First-principles data

Within scalar-relativistic r2SCAN, an isolated neutral Rb–Zr atom pair (lab energies for Rb on stationary Zr, classical scattering off the repulsive wall of the lowest electronic state found) (remark: not checked against measurements) is found to have a nuclear stopping cross section at 194 eV of 494 eV Å², a nuclear stopping cross section at 581 eV of 901 eV Å², a nuclear stopping cross section at 1937 eV of 1560 eV Å² and a nuclear stopping cross section at 5811 eV of 2430 eV Å².
an isolated neutral K–Lu atom pair (lab energies for Lu on stationary K, classical scattering off the repulsive wall of the lowest electronic state found) was studied in scalar-relativistic r2SCAN (remark: not checked against measurements), where its nuclear stopping cross section at 548 eV equals 704 eV Å², its nuclear stopping cross section at 1643 eV equals 1270 eV Å², its nuclear stopping cross section at 5475 eV equals 2270 eV Å² and its nuclear stopping cross section at 16425 eV equals 3550 eV Å².